Computed values

| crystal | symmetry | case | functional | remark | result |
|---|---|---|---|---|---|
| a-HfO2 on a-InGa3Zn2O8 | - | added Sn atom (bonded to 6 O at 1.92 to 2.28 Å; 2.3 Å into the amorphous InGa3Zn2O8 from the interface) at Sn on Ga's site with added H (charge +2; 2.3 Å into the amorphous InGa3Zn2O8 from the interface) in a stack | r2SCAN ΔSCF on HSE06 geometries | atoms' shifts narrowly missed their lab check; one small model of the interface; includes a wider rearrangement of the stack; atoms move off their sites | Sn 3d5/2 core-level binding energy referenced to the a-InGa3Zn2O8 VBM (calibrated against one experimental line) 484.87 eV |
| gaseous Co(Me-amd)(C2H5) | - | Me-amd: N,N'-dimethylacetamidinate | ωB97M-V//ωB97X-D3(BJ) | a ground state's spin is unsure | doublet–quartet gap, E_doublet − E_quartet 26.5 kJ mol⁻¹ |
| bare GaSb(110) surface | - | reaction P (adatom) + Sb (top layer) → P (top layer) + Sb (adatom) (incorporation of an adatom), 1.58 nm² cell | rev-vdW-DF2//r2SCAN+rVV10 | not checked against measurements; includes a rearrangement of the surface | incorporation energy (negative if favourable) -0.27 eV |
| Ru(cyclo[CCHCHCHCH]) adsorbed on Ru/Si-terminated CsCl-type RuSi(110) precovered with 14.4 Si per nm² | - | 0.97 nm² cell | RPBE//rev-vdW-DF2 | the same calculation in rev-vdW-DF2 missed its lab check on clean surfaces; the surface itself rearranges; the layer rearranges into a higher form than its reference, and a lower one may exist; an adsorbed state may be short-lived | energy of formation from Ru(s), CH4(g) and H2(g) 6.33 eV; change in adsorption energy relative to the clean surface (positive = weaker binding) -1.25 eV |
| clean Cu2O(111) | - | reaction Cu* + CF3COOH(g) → Cu(CF3COO)* + H* (on O) at a top Cu atom (originally bonded to 1 O), 1.24 nm² cell | RPBE//r2SCAN+rVV10 | not checked against measurements | energy of reaction for ligand uptake -0.87 eV |
| Ni2Al3 | P-3m1 | unsupported (11-20) film with a thickness of 1 nm, made, 5 atomic layers, 300 K, current along [0001] | PBEsol on rescaled r2SCAN geometries | not checked against measurements | ballistic conductance per unit width at E − EF = -0.2 eV 8.63 G₀/nm; ballistic conductance per unit width at E − EF = -0.1 eV 7.98 G₀/nm; ballistic conductance per unit width at E − EF = +0.1 eV 6.31 G₀/nm; ballistic conductance per unit width at E − EF = +0.2 eV 6.48 G₀/nm |
| bare tetragonal SrTiO3(001), TiO2-ended | - | ordered monolayer of the phosphonic acid C6H7O3P (R-PO(OH)2 → RPO3H* + H*, R = phenyl, H* on a surface anion), 4.95 molecules per nm², 3 per cell | BEEF-vdW on rev-vdW-DF2 geometries | this kind of calculation missed its lab check; such changes were mostly too negative; not every molecule is bonded to the surface; protons moved, so the layer isn't quite the equation's product | coating-induced work function change Δφ from the vacuum level shift under flat-band conditions -1.05 eV |
| Mo2N | I41/amd | Li on Mo's site | PBEsol on r2SCAN geometries | not checked against measurements; the host's order may not be its lowest; the perfect host can distort, which makes this less sure; may not be converged with the cell's size | Li impurity formation energy, referenced to bulk Li and bulk Mo -0.89 eV |
| β2 phase of the otherwise clean GaAs(001)-(2×4) surface | - | reaction C2H5* + H* → C2H6(g) (recombinative desorption) at a threefold atom at the trench's edge and the dimer atom that it bears (Ga-C2H5 and As-H), 2.55 nm² cell | transition-state theory on RPBE//r2SCAN+rVV10 | r2SCAN+rVV10 missed its lab check on barriers; a higher saddle may lie on the way; the surface rearranged as it relaxed | log10 k (k in s⁻¹) at 400 °C 1.5; log10 k (k in s⁻¹) at 550 °C 3.6; log10 k (k in s⁻¹) at 700 °C 5.1 |
| 4H-carborundum | - | fluorine–silicon complex (F_C–Si_C), 4H polytype, charge 0, spin 1/2, on the quasi-cubic site of C and the quasi-cubic site of C, about C1 symmetry, nucleus: F with 1 Si at 1.62 Å, part of the defect, 2.19 Å from the atom with the most spin | r2SCAN on HSE06 geometries | in a test radical the isotropic part was over 25% off the all-electron value | isotropic ¹⁹F hyperfine coupling constant 581 MHz; ¹⁹F dipolar hyperfine coupling T (A∥ = A_iso + 2T) 49.3 MHz |
| TiN/o-Hf0.5Zr0.5O2/TiN stack in short circuit ((001)-oriented Pca2_1 film, N-terminated (111) electrodes) | - | 8 cation planes thick, ordered alloy, rock-salt TiN strained to fit the film, abrupt single-domain model, polarization counted from cubic fluorite, with 1/2 O removed for each outermost cation at its top interface, polarized toward the top interface | LDA on r2SCAN+rVV10 geometries | the same calculation in HSE06 missed its lab check; an electrode reconstructed | Φn (P pointing away from the interface) 2.19 eV; electron barrier Φe at the interface with positive bound polarization charge 2.38 eV; p-type Schottky barrier with polarisation pointing away from the interface 1.82 eV; hole Schottky barrier height with polarization pointing toward the interface 1.64 eV |
| InGaZnO4 (R3m) with Sb on 11.1% of the Ga sites (1.4×10²¹ cm⁻³) | - | crystal with Ga and Zn in separate layers, periodic array of neutral dopants, at the undoped r2SCAN lattice, site symmetry m, no spin-orbit coupling | TASK on r2SCAN geometries | not checked against measurements; another form is close in energy, and other methods may prefer it; one dopant per cell can't show mixed charge states | number of free charge carriers in the host bands per impurity atom 0.00 |
| hydroxylated m-HfO2(-111) with terminal and bridging OH coverages of 2.3 and 2.3 nm⁻² | - | surface Hf atom (bonded to 7 O; 1.5 Å below the adsorbate-free surface's top heavy atom) beside reacted Ta(NtBu)(NEt2)3 (turned into C16H40N4Ta (with H from the slab, on O)), coverage 0.57 per nm² | HSE06 ΔSCF on r2SCAN+rVV10 geometries | its lab check passed, but had no case like this; other products may be lower; less sure for a transition metal in a compound | hafnium 4f7/2 core-electron binding energy shift (ΔCEBE) from the same level in the substrate -0.20 eV |
| lone Cd atom on a substrate-free pristine GaS single layer | - | - | RPBE on r2SCAN+rVV10 geometries | the same calculation in r2SCAN+rVV10 missed its lab check | depth of the deepest binding site below the free-atom energy (positive if bound) -0.14 eV; transition-state energy for penetration relative to the free atom 3.80 eV |
| the reaction SiClN(CH3)2* → N(CH3)2* + SiCl* on Ni/Si-terminated NiSi(010) (axes b < a < c) | - | - | optB88-vdW//rev-vdW-DF2 | not checked against measurements | reaction energy with each species adsorbed separately 0.18 eV |
| clean Ta(110) surface | - | Br atom (bonded to 4 Ta of the surface) of reacted HBr (split into Br (on Ta) and H (on Ta)), coverage 0.81 per nm² | r2SCAN+rVV10 | other products may be lower | minimum adsorbate–substrate bond length d(Br–Ta) 2.65 Å; longest Br–Ta bond length to the surface 3.21 Å; vertical distance above the highest heavy atom of the adsorbate-free surface 2.0 Å |
| rhombohedral BaTiO3 | R3m | interstitial Ag | HSE06 hybrid DFT | - | Ag–O nearest-neighbour bond length for charge +3 1.96 Å; Ag–O nearest-neighbour bond length for charge +2 2.09 Å; Ag–O nearest-neighbour bond length for charge +1 2.10 Å |
| GaSe monolayer, free-standing, with one top-side Se point vacancy and one V atom | - | at the transition state for passing through | r2SCAN+rVV10 | - | E_def of the sheet 3.16 eV |
| non-crystalline silicon oxycarbide containing 9 atom % C but no H (simulation cell Si42C10O64) | - | reaction Si-C + HBr → Si-Br + H-C of one molecule with one Si-C bond, at one 1.89 Å bond picked as typical, with the attacked Si bonded to 2 O and 2 C, and the leaving C to 4 Si at angles of 82°, 112° and 120° to the bond | PBE0-D3(BJ) on r2SCAN+rVV10 geometries | the same calculation in r2SCAN+rVV10 missed its lab check on reaction energies; the glass is a bond-switching model | reaction energy relative to the gas-phase molecule and the pristine glass (negative = exothermic) 1.26 eV |
| amorphous In-Zn oxide (In:Zn = 1:5) | - | Zn atom (bonded to 4 O and 1 H; to 4 O without the defect; 1.87 Å from the defect) at interstitial H (charge -1; as H on metal; nearest metals Zn at 1.6 Å, Zn at 1.9 Å, Zn at 2.1 Å, Zn at 3.0 Å and Zn at 3.1 Å) | r2SCAN meta-GGA | not checked against measurements; a learned potential made the glass; usually not the lowest form at this charge; without the cell's charged background, about 0.2 eV higher per unit of positive charge; with the core hole its sign may differ | Zn 1s BE shift (initial state only) vs. mean Zn BE of the defect-free film -0.15 eV; defect-induced initial-state shift in the Zn 1s binding energy of the same atom -0.04 eV |
| reaction Ni(iPr-dad)2(g) → Ni(s) + 8 C(s) + 2 N2(g) + 8 CH4(g) | - | iPr-dad: 1,4-diisopropyl-1,4-diazabutadiene | RPBE//rev-vdW-DF2 | this method missed its lab check, putting depositions too far uphill | electronic contribution to the reaction energy -6.03 eV; ΔG at 200 °C with each gas at 1 bar -12.80 eV; ΔG at 300 °C with each gas at 1 bar -14.04 eV; ΔG at 400 °C with each gas at 1 bar -15.27 eV |
| zinc monoxide | - | lithium–sulfur complex (Li_Zn–S_O), charge 0, spin 1/2, about Cs symmetry, nucleus: Zn with 3 O at 1.94 to 1.95 Å and 1 S at 2.28 Å, 2.28 Å from the atom with the most spin, mean of 2 alike | PBEsol on HSE06 geometries | this charge is never the stable one; the isotropic part lacks core polarization | ⁶⁷Zn Fermi contact parameter a -7.88 MHz; ⁶⁷Zn anisotropic hyperfine constant b (A∥ = a + 2b) -1.72 MHz |
| non-crystalline In-Zn oxide of metal composition In:Zn = 2:1 | - | O atom (neighbours Zn at 1.96 Å (which has 5 O), In at 2.07 Å (5 O), In at 2.25 Å (6 O), In at 2.30 Å (6 O)), defect-free, quenched sample 5 | r2SCAN meta-GGA | not checked against measurements; a learned potential made the glass | O 1s BE shift (initial state only) vs. mean O BE of the defect-free film -0.17 eV |
| H elimination from adsorbed SiH4 to adsorbed SiH3 on Si-terminated PtSi(011) (lattice axes b < a < c) carrying 17.7 Pt/nm² | - | 1.58 nm² cell | RPBE//rev-vdW-DF2 | an adsorbed state may be short-lived; it may split as it lands; the saddle has no imaginary mode on a rigid slab; the reactant is unbound in this method, so this means little | activation energy (Ea) relative to the adsorbed reactant state 0.14 eV |